Computed values

compound	symmetry	system	theory	remark	result	expt.
Co2Ag3Cu (11-20)	P3m1	film thickness 5.4 Å	r²SCAN	-	surface energy per unit area 1.2 J m⁻²	-
Pt2ZnGa2	-	film, in (100) orientation,, approximately 14 Å thick, indexed in the unit cell of the ordered structure	HSE06	-	electronic DOS in a window of about ±0.2 eV centered on the Fermi energy 0.292 states/eV per atom	-
NaAlSi (100)	P4/nmm	film thickness 8.2 Å	r2SCAN+D3(BJ)	-	ionisation energy 3.4 eV	-
Zr2InAl	Pmmm	(110) surface, 5.0 Å film	SG4	-	electronic DOS in a window of about ±0.2 eV centered on the Fermi energy 1.312 states/eV per atom	-
TiVZn4 (110)	P4/mmm	film thickness 9.6 Å	PBEsol	doubtful	surface energy per unit area 1.7 J m⁻²	-
Sr2ZnPAs (100)	P2_1/m	film thickness 14.1 Å	r²SCAN	-	E_vac − E_CBM 2.3 eV	-
ZnTe	-	Mo substitutional on Zn, 1 out of 16	HSE06	-	ΔE_sub 3.6 eV	-
Ag2ZnSnS4	Pmc2_1	-	PET-OMat-S (machine-learned potential)	-	ΔEf -0.4 eV per atom	-
Pt2CuAl	Pmmm	-	HSE06	-	calculated VBM–CBM gap 0.0 eV	-
Zn2Ga2Al3 (100)	C2/m	film thickness 5.7 Å	MACE-MPA-0 (machine-learned potential)	-	surface energy per unit area 0.7 J m⁻²	-
LiMgLa2Rh2Si4	C222	-	HSE03	-	calculated VBM–CBM gap 0.0 eV	-
Ag3CuAl3 (110)	I4mm	film thickness 8.4 Å	HISS	doubtful: it includes the strain energy of another functional's geometry	surface energy per unit area 1.0 J m⁻²	-
YScO3	Pnma	Re substituting for Sc, 1 in 8	N12	-	calculated max. energy gap near EF 2.160 eV; calculated E_LUMO − E_HOMO 0.132 eV	YScO3 (amorphous): band gap 6.0 eV (film)
Ru5Co3Ge2Si6	P4mm	Ni substitutional on Si (site 4 of 6), dopant: Ni, 8.33%	PBEsol	-	lattice parameter a 2.905 Å; lattice constant c 22.61 Å; average distance from the dopant site to its 14 nearest neighbors 2.639 Å; ΔV/V (per-atom volumes) -0.526 %	-
ordered Mg0.5Cd0.5I2	P2/m	-	LDA	-	bulk modulus B 23 GPa	-
Ba2CdTeO6 (110)	Fm-3m	film thickness 5.9 Å	r²SCAN	-	ionisation energy 5.8 eV	-